Ho2SrS4 [Pnma], (100) surface plane, terminated by Sr over S
functional: r2SCAN
remark: 4f levels left out
tensile surface stress averaged over directions: -0.3 N/m

MoPr2B2O9 [P-1], Pr-site Mg, site 2i at 0.13 0.42 0.31
functional: r2SCAN with HSE06 band edges
remark: 4f levels left out
transition level above valence band (0/-1): 0.95 eV
transition level below conduction band (0/-1): 3.78 eV